First-principles data

At the r²SCAN level, Nd(IO3)3 (P21/c) shows an avg. Bader charge (Nd) of 2.35 e, an avg. Bader charge (I) of 2.72 e and an avg. Bader charge (O) of -1.17 e.
According to r²SCAN, HfNb₂Ge (No. 63) has a ρλ figure of merit along the worst transport axis of 31.6 ×10⁻¹⁶ Ω m².
According to r²SCAN, Ta₅Nb₂V (No. 55) has a DOS at E_F of 1.16 per eV per atom.
At the r2SCAN+rVV10 level, CsGdS4 (P4/nbm) shows a VB1–VB2 splitting in the spin channel of the VBM of 0.66 eV.
At the r²SCAN level, HoCo₃Ga₂ (No. 191) shows a largest sphere-integrated spin magnetic moment (4f moments omitted) of 1.85 μ_B.
According to r²SCAN, Mg₂Pd₄Pt₂P (No. 139) has a Fermi-level density of states g(E_F) in the presence of SOC of 0.40 per eV per atom.
According to r²SCAN, Y₂SiO₄Se (No. 57) has a volume per atom of 14.1 Å³ per atom.
At the r2SCAN+rVV10 level, Sr₂In₂Bi₂As (No. 12) shows a nearest-neighbour bond length d(In–As) of 2.66 angstrom, a nearest-neighbour bond length d(Sr–As) of 3.07 angstrom and a nearest-neighbour bond length d(In–Bi) of 3.14 angstrom.
According to r²SCAN, HfNbZn (No. 38) has an elastic modulus c11 of 167 GPa, an elastic modulus c12 of 117 GPa, an elastic modulus c13 of 113 GPa, an elastic modulus c22 of 187 GPa, an elastic modulus c23 of 74.7 GPa and an elastic modulus c33 of 212 GPa.
At the HSE06 level, Ag2ZnZr2F14 (C2/m) shows a magnitude of the largest Ag magnetic moment within atomic spheres of 0.61 μ_B.
According to r2SCAN+U, MgCoGe₂O₆ (No. 2) has a G-modulus of 66.1 GPa, a Young's modulus E of 170 GPa, a Poisson's coefficient ν of 0.29, a volumetric mass density of 4.91 g/cm3, a hydrostatic bulk modulus of 129 GPa and a universal anisotropy index A^U of 0.42.
According to HSE06, YMgB₅O₁₀ (No. 14) has a computed minimum vertical gap between the valence and conduction bands of 8.00 eV and a computed SOC-corrected band gap of 7.96 eV.
At the r2SCAN+U+rVV10 shifted to the HSE06 gap level, Zn2MnBr8 (C2/m) shows a principal index of refraction at λ = 589 nm with vibration direction 35° from c of 0.68, an index of refraction along b at a wavelength of 589 nm of 0.47 and a refractive index at 589 nm in a direction 34° from the a axis of 2.15.
At the r2SCAN+rVV10 level, AgInSiSe₄ (No. 82) shows a formation energy of -0.50 eV per atom.
According to r²SCAN, AgAsSe (No. 4) has a silver 4d occupation number per atom of 9.8, a barycentre of the filled part of the Ag 4d band referenced to the Fermi energy of -4.09 eV, an arsenic 4s occupation number per atom of 1.8, a barycentre of the filled part of the As 4s band referenced to the Fermi energy of -10.63 eV, an arsenic 4p occupation number per atom of 3.1 and a selenium 4p occupation number per atom of 4.6.
According to r2SCAN+rVV10 shifted to the HSE06 gap, C₁₈H₁₆Cl₄N₂O₂ (No. 2) has a principal index of refraction at λ = 589 nm with vibration direction 38° from c of 1.57, a n(589 nm) at 4° from the b axis of 2.05 and a refractive index at 589 nm in a direction 34° from the a axis of 2.51.